Simulation summary

[DFT-r2SCAN] initially bare TiN(100), with N replaced by 2 O at 8.4 per nm², recoil ejection of Ti from the surface, PKA: Ti with 4 Ti–O bonds to the surface, depth from topmost atom: 0.61 Å, direction: outward normal, cell: 0.71 nm², temperature: 0 K: mean length of its Ti-O bonds to the surface (before the kick) = 1.84 Å, Bader charge of the kicked Ti (before the kick) = 2.14 e, mean Bader charge of the O bonded to it (before the kick) = -1.16 e